DFT results

Formula, Space group, Case, Theory, Result
Pt8CeLa, P4/mmm, "superlattice, 1/1 stacking", HSE06 hybrid DFT, "near-Fermi-level density of states (DOS, window half-width ≈ 0.4 eV) 0.746 states/eV per atom"
GeSnC, I41md, -, AM05, "near-Fermi-level density of states (DOS, window half-width ≈ 0.4 eV) 0.343 states/eV per atom"
ZnAuCa, Pnma, -, r2SCAN meta-GGA, "near-Fermi-level density of states (DOS, window half-width ≈ 0.4 eV) 0.507 states/eV per atom"
GaAu2, I4/mmm, -, PBEsol+D3(BJ), "near-Fermi-level density of states (DOS, window half-width ≈ 0.4 eV) 0.297 states/eV per atom"
TaNi3AlGa, Pmmm, 2 + 2 superlattice, DFT (PBEsol), "near-Fermi-level density of states (DOS, window half-width ≈ 0.4 eV) 0.667 states/eV per atom"
TiW2Mn, P4/nmm, -, r2SCAN meta-GGA, "near-Fermi-level density of states (DOS, window half-width ≈ 0.4 eV) 0.548 states/eV per atom"
Pb2AgMgLa4, P4/mmm, "superlattice, 1/1 stacking", OFR2, "near-Fermi-level density of states (DOS, window half-width ≈ 0.4 eV) 0.878 states/eV per atom"
Nb2NiPt, Pmm2, 1 + 1 superlattice, DFT (PBEsol), "near-Fermi-level density of states (DOS, window half-width ≈ 0.4 eV) 0.929 states/eV per atom"
NiCoSi2, P21/m, "superlattice, 4/4 stacking", r2SCAN meta-GGA, "near-Fermi-level density of states (DOS, window half-width ≈ 0.4 eV) 0.268 states/eV per atom; spin polarization near EF -25.66 %; maximum local spin moment 0.590 Bohr magnetons"
Co2Nb, Fd-3m, -, MS1, "near-Fermi-level density of states (DOS, window half-width ≈ 0.4 eV) 1.317 states/eV per atom"
W5Nb, C2/m, -, HSE06 hybrid DFT, "near-Fermi-level density of states (DOS, window half-width ≈ 0.4 eV) 0.304 states/eV per atom"
NbTaSc2N4, R3m, "superlattice, 1/1 stacking", WC, "near-Fermi-level density of states (DOS, window half-width ≈ 0.4 eV) 0.096 states/eV per atom"